First-principles data

According to r²SCAN, Co4 Fe1 Pt3 [Immm, orthorhombic] has a bulk modulus K of 222 GPa. At the r²SCAN level, B1 Ir6 Y2 [Fm-3m, cubic] shows a bulk modulus K of 239 GPa. According to r²SCAN, winstanleyite (titanium tellurite) has a bulk modulus K of 38 GPa. According to r²SCAN, Mn1 Rh1 Ti2 [P4/mmm, tetragonal] has a bulk modulus K of 206 GPa. At the r²SCAN level, Ni6ZnAl8 [R-3] shows a bulk modulus K of 144 GPa. At the r2SCAN+U level, F1 Li1 Na1 Ni1 O4 P1 [P21/c, monoclinic] shows a bulk modulus K of 96 GPa. According to r²SCAN, Ag4 Sb1 Sn1 [P4mm, tetragonal] has a bulk modulus K of 78 GPa. At the r²SCAN level, Ba4 In2 Mg3 [C2/m, monoclinic] shows a bulk modulus K of 17 GPa. At the r²SCAN level, ScCo3Zn9 [C2/m] shows a bulk modulus K of 112 GPa. According to r²SCAN, Ca3 Ni4 P4 [Immm, orthorhombic] has a bulk modulus K of 109 GPa. According to r²SCAN, Co1 In1 S3 Ta1 [P21/m, monoclinic] has a bulk modulus K of 40 GPa. According to r²SCAN, Ag1 Au1 Hf4 N2 [Amm2, orthorhombic] has a bulk modulus K of 179 GPa. At the r²SCAN level, Cr3MnRh12 [P4/mmm] shows a bulk modulus K of 232 GPa. At the r2SCAN+U level, double perovskite Sr2CoNbO6 [Fm-3m, cubic] shows a bulk modulus K of 188 GPa. According to r²SCAN, Heusler Cu2ZnAl has a bulk modulus K of 137 GPa. According to r²SCAN, B4 Cr1 La1 [Pbam, orthorhombic] has a bulk modulus K of 178 GPa.